Calculated properties

PaTiI6 (#162) was studied in r2SCAN+U+rVV10, where its constant-volume specific heat (Cv, 298 K) equals 0.188 J/(g K). Within HSE06+SOC, electrons in Cu2CdGeTe3Se (Cm) is found to have a thermopower at 900 K for a doping level of 1e+18 cm⁻³ of -245 μV/K, a thermopower at 900 K for a doping level of 1e+19 cm⁻³ of -295 μV/K and a thermopower at 900 K for a doping level of 1e+20 cm⁻³ of -144 μV/K.